First-principles data

| formula | space group | system | functional | remark | result |
|---|---|---|---|---|---|
| Si | Fd-3m | in tension along [111], other stresses relaxed | HSE06 on r²SCAN geometries | on a coarse k-mesh that may miss the band edges | band gap (at r2SCAN's highest stress) 0.00 eV |
| GaAs | F4̄3m, #216 | periodically ordered alloy containing 1 Sb_As per 8 As lattice sites, F4̄3m Ga₈As₇Sb cell, zero net charge, (111)[112̄] shear deformation with all other strains free to relax | DFT (r2SCAN) | on a k-mesh that may miss the band edges | calculated band gap (from the highest filled to the lowest empty level, so zero if the guest adds carriers, at 38.5% shear strain) 0.00 eV; calculated band gap (from the highest filled to the lowest empty level, so zero if the guest adds carriers, at 42% shear strain) 0.00 eV; calculated band gap (from the highest filled to the lowest empty level, so zero if the guest adds carriers, at 45.5% shear strain) 0.00 eV |